First-principles data

Compound, Space group, Method, Formation energy [eV per atom]
SrSbF5, No. 57, DFT (r2SCAN), -3.27
YPtCu, No. 63, DFT (r2SCAN), -0.86